First-principles data

At the r²SCAN with HSE06's shift level, a-B–Si–O–N (23.2 at.% B, 15.5 at.% Si, 52.1 at.% O and 9.2 at.% N) (remark: a learned potential made the glass) shows a calculated E$_{g}$ (Tauc) of 6.56 eV and a refractive index (633 nm) of 1.534. According to a learned potential, a-AsSe (atomic ratio As:Se = 27:73) has a ρ of 4.211 g/cm^3, an atomic number density of 32.57 atoms/nm³ and an average coordination number Z of 2.272. According to r²SCAN, a-Hf–Al–O (29.4 at.% Hf, 4.8 at.% Al and 65.9 at.% O) (remark: a learned potential made the glass) has a zero-frequency dielectric constant of 17.5. At the r²SCAN+rVV10 level, a-SiSbTeSe (atomic ratio Si:Sb:Te:Se = 33:20:32:15) (remark: a learned potential made the glass) shows a ρ of 4.476 g/cm^3, a Young's modulus of 23.3 GPa, an average atomic coordination of 2.89, a mean bond length of 2.552 angstrom and a per-atom formation energy of -0.0337 eV per atom.